DFT results

- amorphous Zr0.54W0.28Al0.18: r2SCAN (remark: a learned potential made the glass) cv (harmonic, 500 K) 0.231 J/g·K, cv (harmonic, 600 K) 0.233 J/g·K
- amorphous In0.53Ga0.18Zn0.15Sn0.14O1.5: r2SCAN+rVV10 (remark: a learned potential made the glass) cv (harmonic, 100 K) 0.175 J/g·K, cv (harmonic, 150 K) 0.255 J/g·K, cv (harmonic, 200 K) 0.316 J/g·K, cv (harmonic, 250 K) 0.361 J/g·K, cv (harmonic, 300 K) 0.393 J/g·K, cv (harmonic, 400 K) 0.433 J/g·K
- amorphous Si55H37N8 at 1.890 g/cm³: r2SCAN+rVV10 (remark: a learned potential made the glass) cv (harmonic, 500 K) 1.11 J/g·K, cv (harmonic, 600 K) 1.17 J/g·K
- amorphous Si77K23 oxide: r2SCAN+rVV10 (remark: a learned potential made the glass) cv (harmonic, 500 K) 0.932 J/g·K, cv (harmonic, 600 K) 0.987 J/g·K
- amorphous Ta0.58Bi0.19Ti0.16Ba0.07O2.12: r2SCAN+rVV10 (remark: a learned potential made the glass) cv (harmonic, 100 K) 0.137 J/g·K, cv (harmonic, 150 K) 0.196 J/g·K, cv (harmonic, 200 K) 0.241 J/g·K, cv (harmonic, 250 K) 0.275 J/g·K, cv (harmonic, 300 K) 0.301 J/g·K, cv (harmonic, 400 K) 0.334 J/g·K
- amorphous S0.77As0.23: r2SCAN+rVV10 (remark: a learned potential made the glass) cv (harmonic, 100 K) 0.322 J/g·K, cv (harmonic, 150 K) 0.413 J/g·K, cv (harmonic, 200 K) 0.470 J/g·K, cv (harmonic, 250 K) 0.506 J/g·K, cv (harmonic, 300 K) 0.529 J/g·K, cv (harmonic, 400 K) 0.555 J/g·K
- amorphous Ni82P13Al5: r2SCAN (remark: a learned potential made the glass) cv (harmonic, 500 K) 0.449 J/g·K, cv (harmonic, 600 K) 0.454 J/g·K
- amorphous Sn52Ga27In11Zn10 oxide: r2SCAN+rVV10 (remark: a learned potential made the glass) cv (harmonic, 100 K) 0.170 J/g·K, cv (harmonic, 150 K) 0.253 J/g·K, cv (harmonic, 200 K) 0.318 J/g·K, cv (harmonic, 250 K) 0.367 J/g·K, cv (harmonic, 300 K) 0.403 J/g·K, cv (harmonic, 400 K) 0.449 J/g·K
- amorphous S0.5Ge0.24Te0.18Sb0.08: r2SCAN+rVV10 (remark: a learned potential made the glass) cv (harmonic, 100 K) 0.223 J/g·K, cv (harmonic, 150 K) 0.278 J/g·K, cv (harmonic, 200 K) 0.311 J/g·K, cv (harmonic, 250 K) 0.331 J/g·K, cv (harmonic, 300 K) 0.343 J/g·K, cv (harmonic, 400 K) 0.357 J/g·K
- amorphous Hf76Ti13Al11 oxide: r2SCAN+rVV10 (remark: a learned potential made the glass) cv (harmonic, 100 K) 0.124 J/g·K, cv (harmonic, 150 K) 0.189 J/g·K, cv (harmonic, 200 K) 0.241 J/g·K, cv (harmonic, 250 K) 0.280 J/g·K, cv (harmonic, 300 K) 0.310 J/g·K, cv (harmonic, 400 K) 0.347 J/g·K
- amorphous SnZnInOx (Sn:Zn:In = 40:36:24): r2SCAN+rVV10 (remark: a learned potential made the glass) cv (harmonic, 100 K) 0.178 J/g·K, cv (harmonic, 150 K) 0.259 J/g·K, cv (harmonic, 200 K) 0.321 J/g·K, cv (harmonic, 250 K) 0.366 J/g·K, cv (harmonic, 300 K) 0.399 J/g·K, cv (harmonic, 400 K) 0.440 J/g·K
- amorphous Hf80Ta15La5 oxide: r2SCAN+rVV10 (remark: a learned potential made the glass) cv (harmonic, 100 K) 0.118 J/g·K, cv (harmonic, 150 K) 0.173 J/g·K, cv (harmonic, 200 K) 0.217 J/g·K, cv (harmonic, 250 K) 0.250 J/g·K, cv (harmonic, 300 K) 0.274 J/g·K, cv (harmonic, 400 K) 0.305 J/g·K
- amorphous Ta0.58Si0.25Hf0.17O2.29: r2SCAN+rVV10 (remark: a learned potential made the glass) cv (harmonic, 500 K) 0.394 J/g·K, cv (harmonic, 600 K) 0.411 J/g·K
- amorphous Al0.53Si0.47O1.73: r2SCAN+rVV10 (remark: a learned potential made the glass) cv (harmonic, 100 K) 0.253 J/g·K, cv (harmonic, 150 K) 0.414 J/g·K, cv (harmonic, 200 K) 0.553 J/g·K, cv (harmonic, 250 K) 0.668 J/g·K, cv (harmonic, 300 K) 0.763 J/g·K, cv (harmonic, 400 K) 0.902 J/g·K
- amorphous Se0.54Te0.25Si0.15Ge0.06: r2SCAN+rVV10 (remark: a learned potential made the glass) cv (harmonic, 500 K) 0.292 J/g·K, cv (harmonic, 600 K) 0.294 J/g·K
- amorphous Si80Ca20 oxide: r2SCAN+rVV10 (remark: a learned potential made the glass) cv (harmonic, 500 K) 0.943 J/g·K, cv (harmonic, 600 K) 1.00 J/g·K